{"formula": "HfO2", "sg": "Pca2_1, no. 29", "case": "Si-Si pair (Si_Hf–Si_Hf), charge +1, spin 1/2, about C1 symmetry, nucleus: O with 1 Si at 1.65 Å and 2 Hf at 2.17 to 2.31 Å, 2.53 Å from the atom with the most spin", "xc": "r2SCAN on HSE06 geometries", "remark": "a lower, rearranged state exists; the electron may be partly the host's own", "eQV_zz/h at the ¹⁷O nucleus [MHz]": -4.18, "∫(ρ↑ − ρ↓) dV over the atom's Voronoi cell [electrons]": 0.079}
{"formula": "bixbyite In2O3", "sg": "Ia-3", "case": "Ir on In's site, charge +1, spin 1/2, on the In site with 6 O at a mean 2.18 Å, about Ci symmetry, nucleus: O with 4 In at 2.11 to 2.24 Å, 4.07 Å from the atom with the most spin, mean of 2 alike", "xc": "r2SCAN on HSE06 geometries", "eQV_zz/h at the ¹⁷O nucleus [MHz]": -1.56, "∫(ρ↑ − ρ↓) dV over the atom's Voronoi cell [electrons]": 0.014}
{"formula": "hafnon (HfSiO4)", "case": "Ti-vacancy pair (Ti_Hf–Va_O), charge -1, spin 1/2, about Cs symmetry, nucleus: O with 1 Si at 1.61 Å, 1 Ti at 2.11 Å and 1 Hf at 2.20 Å, 2.11 Å from the atom with the most spin", "xc": "r2SCAN on HSE06 geometries", "eQV_zz/h at the ¹⁷O nucleus [MHz]": 2.88, "∫(ρ↑ − ρ↓) dV over the atom's Voronoi cell [electrons]": 0.017}
{"formula": "MgO", "case": "Ga-Ti pair (Ga_Mg–Ti_Mg), charge 0, spin 1/2, about C2v symmetry, nucleus: O with 1 Ga at 2.08 Å and 5 Mg at 2.12 to 2.15 Å, 4.35 Å from the atom with the most spin, mean of 2 alike", "xc": "r2SCAN on HSE06 geometries", "remark": "this charge is never the stable one", "eQV_zz/h at the ¹⁷O nucleus [MHz]": -1.93, "∫(ρ↑ − ρ↓) dV over the atom's Voronoi cell [electrons]": -0.012}
{"formula": "cubic Y2O3", "case": "Al on the Y site (Al_Y), charge +2, spin 1, on the Y site with 6 O at a mean 2.28 Å, about C2 symmetry, nucleus: O with 4 Y at 2.22 to 2.38 Å, 2.74 Å from the atom with the most spin, mean of 2 alike", "xc": "r2SCAN on HSE06 geometries", "remark": "the sign means little, as η is near 1", "eQV_zz/h at the ¹⁷O nucleus [MHz]": -1.56}
{"formula": "alpha-Al2O3", "case": "C-Mg pair (C_O–Mg_Al), charge 0, spin 1/2, about C1 symmetry, nucleus: O with 3 Al at 1.82 to 2.06 Å and 1 Mg at 2.05 Å, 2.54 Å from the atom with the most spin", "xc": "r2SCAN on HSE06 geometries", "eQV_zz/h at the ¹⁷O nucleus [MHz]": 2.26, "∫(ρ↑ − ρ↓) dV over the atom's Voronoi cell [electrons]": 0.059}
{"formula": "monoclinic ZrO2", "case": "Ge-Si pair (Ge_Zr–Si_Zr), charge -1, spin 1/2, about C1 symmetry, nucleus: O with 1 Ge at 1.85 Å and 2 Zr at 2.07 to 2.17 Å, 1.85 Å from the atom with the most spin", "xc": "r2SCAN on HSE06 geometries", "remark": "this charge is never the stable one", "eQV_zz/h at the ¹⁷O nucleus [MHz]": -3.60, "∫(ρ↑ − ρ↓) dV over the atom's Voronoi cell [electrons]": 0.085}
{"formula": "ZnO", "case": "Ag-N pair (Ag_Zn–N_O), charge -1, spin 1/2, about C3v symmetry, nucleus: O with 3 Zn at 1.92 to 1.93 Å and 1 Ag at 2.25 Å, 3.59 Å from the atom with the most spin, mean of 3 alike", "xc": "r2SCAN on HSE06 geometries", "eQV_zz/h at the ¹⁷O nucleus [MHz]": 1.51, "∫(ρ↑ − ρ↓) dV over the atom's Voronoi cell [electrons]": 0.033}
{"formula": "zircon-type ZrSiO4", "case": "oxygen divacancy (Va_O–Va_O), charge -3, spin 1/2, about C1 symmetry, nucleus: O with 1 Si at 1.70 Å and 2 Zr at 2.10 to 2.20 Å, 3.8 Å from the atom with the most spin", "xc": "HSE", "remark": "the sign means little, as η is near 1", "eQV_zz/h at the ¹⁷O nucleus [MHz]": -2.53, "EFG asymmetry parameter η": 0.95}
{"formula": "monoclinic Ga2O3", "case": "F-Fe pair (F_O–Fe_Ga), charge 0, spin 2, on the O site with 3 Ga at a mean 1.91 Å and the Ga site with 6 O at a mean 2.00 Å, about C1 symmetry, nucleus: O with 3 Ga at 1.84 to 2.03 Å and 1 Fe at 2.13 Å, 2.13 Å from the atom with the most spin", "xc": "r2SCAN on HSE06 geometries", "remark": "the sign means little, as η is near 1", "eQV_zz/h at the ¹⁷O nucleus [MHz]": 3.01}
{"formula": "AlN", "case": "C-O pair (C_N–O_N), charge +1, spin 1/2, about C1 symmetry, nucleus: O with 4 Al at 1.93 to 1.96 Å, part of the defect, 3.13 Å from the atom with the most spin", "xc": "DD-PBE0 on HSE06 geometries", "remark": "the sign means little, as η is near 1", "eQV_zz/h at the ¹⁷O nucleus [MHz]": -0.47}
{"formula": "quartz (SiO2)", "sg": "P3_221, no. 154", "case": "Ga-S pair (Ga_Si–S_O), charge +2, spin 1/2, about C1 symmetry, nucleus: O with 2 Si at 1.60 to 1.64 Å, 2.99 Å from the atom with the most spin", "xc": "r2SCAN on HSE06 geometries", "eQV_zz/h at the ¹⁷O nucleus [MHz]": -5.45, "∫(ρ↑ − ρ↓) dV over the atom's Voronoi cell [electrons]": 0.015}
{"formula": "hexagonal La2O3", "case": "Hf-vacancy pair (Hf_La–Va_La), charge +1, spin 1/2, about C1 symmetry, nucleus: O with 1 O at 1.33 Å and 5 La at 2.75 to 2.95 Å, 1.33 Å from the atom with the most spin", "xc": "DD-PBE0 on HSE06 geometries", "remark": "a lower, rearranged state exists; the sign means little, as η is near 1", "eQV_zz/h at the ¹⁷O nucleus [MHz]": -13.6}
{"formula": "ordered Hf0.5Zr0.5O2", "sg": "Pc, no. 7", "case": "Al-W pair (Al_Zr–W_Hf), polar orthorhombic phase, Hf and Zr in alternate (001) planes, charge -2, spin 3/2, about C1 symmetry, nucleus: O with 1 Hf at 2.03 Å and 2 Zr at 2.03 to 2.14 Å, 2.89 Å from the atom with the most spin", "xc": "HSE", "remark": "the sign means little, as η is near 1", "eQV_zz/h at the ¹⁷O nucleus [MHz]": 0.74, "EFG asymmetry parameter η": 0.97}
{"formula": "sinoite (Si2N2O)", "case": "Cr on the Si site (Cr_Si), charge 0, spin 1, about C1 symmetry, nucleus: O with 1 Si at 1.63 Å and 1 Cr at 1.73 Å, 1.73 Å from the atom with the most spin", "xc": "r2SCAN on HSE06 geometries", "eQV_zz/h at the ¹⁷O nucleus [MHz]": -3.37, "∫(ρ↑ − ρ↓) dV over the atom's Voronoi cell [electrons]": 0.018}
{"formula": "rutile SnO2", "sg": "P4_2/mnm, no. 136", "case": "C on the O site (C_O), charge +3, spin 1/2, about C1 symmetry, nucleus: O with 1 C at 1.37 Å and 2 Sn at 2.12 to 2.17 Å, 1.37 Å from the atom with the most spin", "xc": "r2SCAN on HSE06 geometries", "remark": "this charge is never the stable one; a lower, rearranged state exists", "eQV_zz/h at the ¹⁷O nucleus [MHz]": -6.98, "∫(ρ↑ − ρ↓) dV over the atom's Voronoi cell [electrons]": 0.150}